DFT results

| Crystal | Space group | Case | Functional | Result | experiment |
|---|---|---|---|---|---|
| OsMnBaO6 | P312, #149 | (0001) plane strained biaxially by -3% | r²SCAN-L | maximum spin magnetic moment on a single atom 2.681 Bohr magnetons | - |
| D022 VPt3 | I4/mmm | +1.2% biaxial strain in the (001) plane | r2SCAN | DOS within ~0.2 eV of EF 0.803 states/eV per atom; mean Fermi speed 3.747 10⁵ m/s; spin polarization near the Fermi level 47.29 %; maximum spin magnetic moment on a single atom 1.337 Bohr magnetons | unstrained VPt3 (phase not stated): ordered moment 1 μB (for V, 1.7 K, atomically ordered) |
| Co2Fe7 | P-3m1, #164 | (0001) plane strained biaxially by +0.5% | PBEsol | magnetization M 2.29 μ_B/atom | - |
| MgSnF6 | R-3 | - | PBEsol | modulus of rigidity (Hill average) 27.20 GPa; aggregate Young's modulus Y (VRH) 54.34 GPa; elastic tensor component C11 47.14 GPa; elastic tensor component C12 -19.31 GPa; elastic tensor component C13 17.45 GPa | - |